First-principles data

According to DFT-HSE06, trigonal niobium carbide Nb2C (P-3m1, #164) (+0.75% (10-10) biaxial strain) has a mean density of states in a window of roughly ±0.2 eV centred on E_F of 0.222 states/eV per atom, a ⟨v_F⟩ of 3.710 10⁵ m/s, a total energy per atom referenced to zero strain of 1.674 meV/atom and a direction-averaged in-plane stress σ_ip (positive for tension) of 2.985 GPa. At the HISS level, rhombohedral intermetallic RuCu3Al3 (R3m, #160) shows a mean density of states in a window of roughly ±0.2 eV centred on E_F of 0.305 states/eV per atom. According to r2SCAN+rVV10, trigonal intermetallic Ni2CuIn2 (P3m1, #156) has a mean density of states in a window of roughly ±0.2 eV centred on E_F of 0.557 states/eV per atom. According to PBEsol+SOC, tetragonal intermetallic CrPt6Tl (P4/mmm, #123) has a mean density of states in a window of roughly ±0.2 eV centred on E_F of 1.038 states/eV per atom, a highest spin moment of any atom of 2.389 μ_B and a magnitude of the largest atomic orbital magnetic moment of 0.143 μ_B. According to WC, cubic intermetallic NbFe4Rh (F-43m, #216) (tetrahedral spin order) has a mean density of states in a window of roughly ±0.2 eV centred on E_F of 1.490 states/eV per atom, a highest spin moment of any atom of 1.538 μ_B and an energy difference E − E(ferromagnetic start) of 149.9 meV per Fe atom. At the SOGGA level, orthorhombic intermetallic MnFe3PtNi (Pmm2, #25) (under 7.5 GPa) (remark: doubtful) shows a mean density of states in a window of roughly ±0.2 eV centred on E_F of 0.963 states/eV per atom, a spin polarization around the Fermi energy of -12.39 % and a highest spin moment of any atom of 2.532 μ_B. According to MGGAC, tetragonal intermetallic TaMoCo4Al2 (P4/mmm, #123) (+1.5% biaxial strain parallel to (001), zero out-of-plane strain) has a mean density of states in a window of roughly ±0.2 eV centred on E_F of 0.302 states/eV per atom, a spin polarization around the Fermi energy of 95.65 % and a highest spin moment of any atom of 1.327 μ_B. At the DFT-PBEsol level, trigonal intermetallic Rh2Pd (P-3m1, #164) shows a mean density of states in a window of roughly ±0.2 eV centred on E_F of 1.635 states/eV per atom and a ⟨v_F⟩ of 3.576 10⁵ m/s. According to DFT-HSE06, tetragonal aluminum niobium carbide Al4NbC5 (I4/m, #87) has a mean density of states in a window of roughly ±0.2 eV centred on E_F of 0.414 states/eV per atom. At the vdW-DF2 level, rhombohedral chromium cobalt carbide Cr2Co2C (R-3m, #166) shows a mean density of states in a window of roughly ±0.2 eV centred on E_F of 1.391 states/eV per atom, a spin polarization around the Fermi energy of -21.62 % and a highest spin moment of any atom of 1.459 μ_B. At the LDA (VWN) level, Os4Ni5 (I4/mmm) shows a mean density of states in a window of roughly ±0.2 eV centred on E_F of 1.212 states/eV per atom. According to DFT-r2SCAN, rhombohedral intermetallic HfPd4Sn3 (R-3m, #166) (lattice fixed to that of HfPd4Al3) has a mean density of states in a window of roughly ±0.2 eV centred on E_F of 0.356 states/eV per atom. According to DFT-r2SCAN, tetragonal intermetallic CeIrAl4Ga2 (P4/mmm, #123) (lattice fixed to that of CeIrAl4Si2) (remark: doubtful: a missing or small moment may come from starting with too little spin, or none) has a mean density of states in a window of roughly ±0.2 eV centred on E_F of 0.647 states/eV per atom. At the DFT-PBEsol level, rhombohedral titanium niobium molybdenum oxide TiNbMo2O6 (R3, #146) (lattice fixed to that of TiVMo2O6) shows a mean density of states in a window of roughly ±0.2 eV centred on E_F of 0.681 states/eV per atom, a spin polarization around the Fermi energy of -7.22 % and a highest spin moment of any atom of 0.255 μ_B. At the DFT-PBEsol level, trigonal strontium nickel palladium silicide SrNiPdSi (P-3m1, #164) shows a mean density of states in a window of roughly ±0.2 eV centred on E_F of 0.556 states/eV per atom and a ΔE (vs. R3m phase) of -1.41 meV/atom. At the DFT-PBEsol level, tetragonal intermetallic LiMnBi (P4/nmm, #129) (remark: not the ground state) shows a mean density of states in a window of roughly ±0.2 eV centred on E_F of 0.707 states/eV per atom, a spin polarization around the Fermi energy of -42.08 %, a G_Hill of 9.95 GPa, a modulus of elasticity (Hill average) of 27.02 GPa, a C11 of 50.75 GPa and a C12 of 16.40 GPa.